DFT results

Crystal; Space group; Functional; Result; observed
ottemannite Sn₂S₃; -; HSE06+D3; formation energy -0.52 eV/atom; formation enthalpy -63 kcal/mol (298 K)
CaIrO₃; Cmcm; LDA; "elastic constant C33 388 GPa; elastic constant C44 70.6 GPa; elastic constant C66 64.4 GPa"; -
ZnAl₂O₄ spinel; -; RPBE; electronic permittivity 3.49; -
chalcopyrite AgInTe₂; -; PBE; "lattice constant a 6.567 Å; lattice constant c 12.993 Å"; a = 6.42, c = 12.59 Å (chalcopyrite, 298 K)